DFT results

The (11-20) surface of Sr2YS3 (space group P-3m1) (8.1 Å film) was studied in r2SCAN+D3(BJ), where its E$_{vac}$ − E$_F$ equals 2.01 eV.
orthorhombic Al$_2$Sr$_3$Si$_2$(010) (space group Immm) (7.1 Å slab) was studied in r2SCAN, where its E$_{vac}$ − E$_F$ equals 3.37 eV.